Calculated properties

Ag₇Cd₁₆Ga₉S₃₂ (Cm), nonmagnetic calculation | r²SCANh | crystallographic density Dx 4.64 g/cm3